Compound; Space group; Theory; Density of states within about 0.4 eV of the Fermi energy [states/eV per atom]
Ru5Al6; Immm; HSE06; 0.384